| Formula | System | Theory | Remark | Result |
|---|---|---|---|---|
| 3-atom Cu cluster on TiN(111) terminated by a complete O layer at the positions of the next N layer | minimum-energy configuration found, non-reacted with the surface | PBEsol | the same calculation in r2SCAN+rVV10 missed its lab check; an idealized termination | per-atom dissociation energy of the supported cluster into isolated adatoms 0.44 eV; detachment energy of one atom to an isolated adatom 1.52 eV; formation energy per atom with respect to bulk metal 1.63 eV; E_bind per atom, free-atom reference (positive = stable) 2.45 eV |
| 2-atom Sb cluster on CH3-covered Si(111) with full coverage of one CH3 on each top-layer Si atom | minimum-energy configuration found, non-reacted with the surface | PBEsol | the same calculation in r2SCAN+rVV10 missed its lab check | per-atom dissociation energy of the supported cluster into isolated adatoms 1.74 eV; detachment energy of one atom to an isolated adatom 3.48 eV; E_bind per atom, free-atom reference (positive = stable) 1.79 eV |